First-principles data

| Formula | System | Functional | Remark | Result |
|---|---|---|---|---|
| zb-Ga0.75Sc0.25N with 2.08% of the cation sites and 2.08% of the N sites left vacant for charge compensation | stress-free, Ga35Sc12N47 SQS supercell, one configuration | r2SCAN+rVV10 | - | average Bader charge of Ga 1.62 e; average Bader charge of Sc 1.88 e; average Bader charge of N -1.68 e |
| B1-phase GaN with Mg occupying 4.17% and Si occupying 4.17% of cation sites | stress-free, Ga44Mg2Si2N48 SQS supercell, one configuration | r2SCAN+rVV10 | - | average Bader charge of Ga 1.76 e; average Bader charge of Si 3.10 e; average Bader charge of Mg 1.72 e; average Bader charge of N -1.81 e |
| Ga-doped, O-deficient tetragonal Hf0.5Zr0.5O2 (P42/nmc) with Ga on 6.25% of cation sites and compensating vacancies on 1.56% of O sites | in-plane cell vectors of the polar phase's (111) plane scaled by +3% biaxial strain, own orientation of lowest energy, one special quasi-random Hf15Zr15Ga2O63 cell | r2SCAN+rVV10 | the tetragonal cell is distorted, and is tetragonal only on average | average Bader charge of Ga 1.99 e; average Bader charge of Hf 2.72 e; average Bader charge of Zr 2.70 e; average Bader charge of O -1.35 e |
| rock salt GaN with Sc on 45.8% of the cation sites | stress-free, one quasi-random Ga26Sc22N48 cell | r2SCAN+rVV10 | - | average Bader charge of Ga 1.68 e; average Bader charge of Sc 1.91 e; average Bader charge of N -1.79 e |
| Ga-doped m-ZrO2 (P21/c), 6.25 cat% Ga, with 1.56% compensating O vacancies | in-plane cell vectors of the polar phase's (001) plane scaled by -2% biaxial strain, own orientation of lowest energy, one special quasi-random Zr30Ga2O63 cell | r2SCAN+rVV10 | - | average Bader charge of Ga 2.00 e; average Bader charge of Zr 2.67 e; average Bader charge of O -1.34 e |
| Zn/Si co-substituted GaN in the layered hexagonal phase, kept flat, with cation-site fractions of 16.7% and 16.7%, respectively | stress-free, Ga32Zn8Si8N48 SQS supercell, one configuration | r2SCAN+rVV10 | - | average Bader charge of Ga 1.70 e; average Bader charge of Zn 1.15 e; average Bader charge of Si 3.12 e; average Bader charge of N -1.85 e |
| Ga0.75Sc0.25N in the flat-layer P6_3/mmc-type hexagonal structure (planarity imposed), 8.33% of cation sites occupied by Lu | stress-free, Ga32Sc12Lu4N48 SQS supercell, one configuration | r2SCAN+rVV10 | - | average Bader charge of Ga 1.67 e; average Bader charge of Lu 1.95 e; average Bader charge of Sc 1.90 e; average Bader charge of N -1.75 e |
| ZB GaN containing 33.3% yttrium (cation basis) | stress-free, Ga32Y16N48 SQS supercell, one configuration | r2SCAN+rVV10 | - | average Bader charge of Ga 1.60 e; average Bader charge of Y 1.96 e; average Bader charge of N -1.72 e |
| GaN (wurtzite), La content 16.7% of cation sites | (0001) film, +2% biaxial strain, one Ga40La8N48 SQS | r2SCAN+rVV10 | - | average Bader charge of Ga 1.61 e; average Bader charge of La 1.87 e; average Bader charge of N -1.66 e |
| ZB GaN containing 33.3% lutetium (cation basis) | stress-free, Ga32Lu16N48 SQS supercell, one configuration | r2SCAN+rVV10 | - | average Bader charge of Ga 1.61 e; average Bader charge of Lu 1.92 e; average Bader charge of N -1.71 e |
| layered hexagonal (held flat) GaN with Y on 16.7% of the cation sites | clamped to the wurtzite phase's (0001) plane at 0% biaxial strain, one quasi-random Ga40Y8N48 cell | r2SCAN+rVV10 | - | average Bader charge of Ga 1.66 e; average Bader charge of Y 2.00 e; average Bader charge of N -1.72 e |
| GaN (wurtzite), Sc content 12.5% of cation sites | stress-free, Ga42Sc6N48 SQS supercell, one configuration | r2SCAN+rVV10 | - | average Bader charge of Ga 1.66 e; average Bader charge of Sc 1.90 e; average Bader charge of N -1.69 e |